{"compound": "Be5Fe", "space_group": "F-43m", "system": "-1.5% uniaxial strain along [001]", "method": "r2SCAN", "density of states within about 0.2 eV of the Fermi level [states/eV per atom]": 0.421, "spin polarisation near the Fermi level [%]": -69.67, "largest spin moment on one atom [μB]": 1.885, "energy relative to the unstrained cell [meV/atom]": 0.161, "uniaxial stress, positive in tension [GPa]": -3.723}
{"compound": "Hg3Zn3S4Se2", "space_group": "P3m1", "system": "+1.5% uniaxial strain along [11-20]", "method": "HSE06", "volume [Å³/atom]": 24.1}